Computed values

DFT (r2SCAN) run on 2H-tantalum disulphide, wavelength: 500, thickness: 10 finished: contrast of the reflectance between polarisations at 500 nm = 6 points